Simulation summary

DFT (PBEsol) run on Ca3GeO5 [P-43m], cell parameters taken from Sr3GeO5 finished: conduction-band effective mass = 0.39 m_0
DFT (PBEsol) run on SrCaF4 [P4/mmm], -2% biaxial strain in the (001) plane finished: conduction-band effective mass = 0.57 m_0
DFT (PBEsol) run on CdPb4Te5 [I4/mmm] (remark: doubtful: the gap is so narrow that the bands may be inverted) finished: conduction-band effective mass = 0.14 m_0
r²SCAN+D3(BJ) run on Cs6H4ClF [C2/m] finished: conduction-band effective mass = 0.60 m_0
DFT (r2SCAN) run on M-type LuTaO4 [C2/c] (remark: doubtful) finished: conduction-band effective mass = 1.63 m_0
hybrid DFT (HSE06) run on Cs4RbCuSb2 [R-3m], uniaxial strain ε = -1% along [1-100] finished: conduction-band effective mass = 0.20 m_0
DFT (r2SCAN) run on Sr2AgCuS2F2 [P-4m2] finished: conduction-band effective mass = 0.37 m_0
r²SCAN+D3(BJ) run on C14H8Se2 [P21/c], on the lattice of C14H8S2 finished: conduction-band effective mass = 1.92 m_0
DFT (PBEsol) run on SrPb2Hf3O9 [Cmmm] finished: conduction-band effective mass = 0.55 m_0
DFT (r2SCAN) run on CaZn2O3 [Immm], cell parameters taken from SrZn2O3 finished: conduction-band effective mass = 0.29 m_0
mBJ run on ordered Al0.8Ga0.2P [I-4] (remark: doubtful) finished: conduction-band effective mass = 0.37 m_0
DFT (r2SCAN) run on PbMg2Se2Te [P3m1] finished: conduction-band effective mass = 0.27 m_0
DFT (PBEsol) run on B7As3Sb4 [R3], -2.4% (0001) biaxial strain finished: conduction-band effective mass = 0.32 m_0
r²SCAN+rVV10 run on C3H3BrO2 [Cmc21] (remark: doubtful) finished: conduction-band effective mass = 4.38 m_0
DFT (r2SCAN) run on NaNbS2 [P-6m2], -1% (0001) biaxial strain finished: conduction-band effective mass = 0.54 m_0
HLE17 run on dry ice (CO2), +3% [110] uniaxial strain, lateral dimensions fixed finished: conduction-band effective mass = 0.82 m_0
hybrid DFT (HSE06) run on Pb2LaTaO6 [C2/m] finished: conduction-band effective mass = 0.36 m_0
DFT (r2SCAN) run on chalcopyrite ZnSiP2 [I-42d], +1.6% biaxial strain in the (001) plane, other dimensions held finished: conduction-band effective mass = 0.36 m_0; vs experiment: unstrained ZnSiP2 (I-42d): electron mass 0.11 m_e
DFT (r2SCAN) run on Ga2AlB2N5 [Imm2] finished: conduction-band effective mass = 0.44 m_0
DFT (PBEsol) run on 2H-YCuO2 [P6_3/mmc], -3% (0001) biaxial strain finished: conduction-band effective mass = 0.68 m_0
DFT (r2SCAN) run on K2Li2HfTe4 [C2/m] (remark: doubtful) finished: conduction-band effective mass = 0.37 m_0
DFT (PBEsol) run on NaLiGeTeO6 [R3] finished: conduction-band effective mass = 0.48 m_0
HSEsol run on ordered AlP0.2As0.4Sb0.4 [I-4m2] finished: conduction-band effective mass = 0.22 m_0
DFT (PBEsol) run on wurtzite GaAs [P63mc], +3.6% shear strain between [0001] and [1-100] finished: conduction-band effective mass = 0.03 m_0; vs experiment: unstrained GaAs (F-43m): electron mass 0.067 m_e (bulk)